First-principles data

We ran DFT (r2SCAN) on cubic Be₃MgTe₄ [P4̄3m, #215] and found that its rigidity modulus is 29 GPa and its Young's modulus is 73 GPa.
We ran DFT (r2SCAN) on triclinic Li₃Mn₂P₄O₁₄ [P1, #1] and found that its rigidity modulus is 37 GPa and its Young's modulus is 96 GPa.
When tetragonal AlSr₃O₄F [I4/mcm, #140] is calculated with r²SCAN+rVV10, the rigidity modulus is 64 GPa and the Young's modulus is 160 GPa.
When LiNbO3-type lithium tantalate is calculated with r²SCAN+rVV10, the rigidity modulus is 95 GPa and the Young's modulus is 233 GPa. In the lab, it shows a shear modulus of 92.02 GPa (trigonal, 298 K, Hill average of single-crystal elastic constants) and a Young's modulus of 200 GPa (approximate value).